[spin-polarized r²SCAN+rVV10 on geometries relaxed without spin] a shorted capacitor of polar (Pca21) Hf0.5Zr0.5O2 (001) between Ti-ended TiN(111) electrodes, 8 cation planes thick, ordered alloy, rock-salt TiN strained to fit the film, abrupt single-domain model, polarization counted from cubic fluorite, polarized from bottom to top, with one added H atom in the bottom electrode, one per 79 Å², neutral cell (remark: not checked against measurements; the film became distorted at an interface): formation energy of the added H (relative to H2 at 0 K, uncorrected) = 2.00 eV